Calculated properties

[HSE06 on r2SCAN geometries] amorphous In-Ga oxide (In:Ga = 1:5), Ga atom (neighbours O at 1.90, 1.91, 1.99, 2.00 and 2.07 Å; nearest metal Ga at 3.05 Å; 4.89 Å from the defect) at an O vacancy (charge +1; the missing O was bonded to 3 Ga; nearest metals Ga at 1.2 Å, Ga at 1.8 Å, Ga at 3.3 Å, Ga at 3.6 Å and Ga at 3.6 Å) (remark: not checked against measurements; a learned potential made the glass; this method's Ga and In couplings were 30 to 70% too small in two measured radicals; the isotropic part lacks core polarization; this form is never the stable one in HSE06): isotropic ⁶⁹Ga hyperfine coupling = 84.0 MHz, principal ⁶⁹Ga hyperfine value (smallest in size) = 82.0 MHz, principal ⁶⁹Ga hyperfine value (middle in size) = 82.0 MHz, principal ⁶⁹Ga hyperfine value (largest in size) = 88.0 MHz
[rev-vdW-DF2 on r2SCAN+rVV10 geometries] organosilicate glass (SiCOH) with CH3/Si = 2/3 (Si₂₇C₁₈O₄₅H₅₄ model), reaction Si-O + NH3 → Si-NH2 + H-O of one molecule with one Si-O bond, at one 1.63 Å bond selected for a low product energy, attacked Si coordinated by 3 O and 1 C, leaving O by 2 Si, Si–O–Si angle 138° (remark: not checked against measurements; the glass is a bond-switching model): energy of the molecule beside the bond before it reacts (relative to the free gas and the empty glass) = 0.35 eV
[hybrid DFT (HSE06)] interstitial H near the Si(001)/Si₃N₄ interface, depth 1.6 Å in Si (interface 2), bonded to 2 Si in charge state +1 and to 1 Si in charge state -1 (remark: one site in one model; a metastable level; this method missed its lab check): transition level above valence band of Si (0/-1) = 0.95 eV, transition level below conduction band of Si (0/-1) = 0.17 eV, transition level above valence band of amorphous Si3N4 (0/-1) = 2.38 eV, transition level below conduction band of amorphous Si3N4 (0/-1) = 2.07 eV
[rev-vdW-DF2] (10-10) face of AlN whose topmost Al atoms each carry one NH₂ and whose topmost N atoms each carry one H, band of the N-C stretch of CH3 bonded to N (mixed with the C-C stretch of CH3 bonded to C; the 2nd highest in wavenumber of 3 such; one mode per cell) at the reacting site after the step N-H* + Hf(NEtMe)4 → N-Hf(NEtMe)3* + HNEtMe, 0.9 nm² surface cell (remark: the product may have lower forms): harmonic wavenumber = 1024 cm-1